First-principles data

Calculations on In₃Ga₂AsSb₄ (R3m, #160) with PET-OMAD-S (machine-learned potential) yield a volume of 30.9 A^3/atom.
Calculations on ZrAl₂Si (I4̄m2, #119) with PBEsol+SOC yield a volume of 16.2 A^3/atom.
With SevenNet-l3i5+D3(BJ) (machine-learned potential), we obtain for In₂Ga₄PAs₅ (Pmm2, #25) (under uniaxial strain of -1.2% in the [001] direction) a volume of 24.1 A^3/atom.
Calculations on GeSi7 (Pmm2) (+3% uniaxial strain along [001]) with Tersoff (force field) yield a volume of 20.5 A^3/atom.